DFT results

When a free-standing (101) slab of tetragonal (P42/nmc) HfO2 with 6 cation layers (indexed on a 3.6 × 3.6 × 5.2 Å cell, bare, doped with 1 Ti for Hf per 45 Å² cell, dopants in the second cation layer) is calculated with one-shot HSE06 on r2SCAN+rVV10 orbitals and geometries (remark: the same calculation in r2SCAN+rVV10 missed its lab check; the doped film is only metastable), the Ti seg. energy vs. mid-film position (favorable when negative) is -0.133 eV per Ti.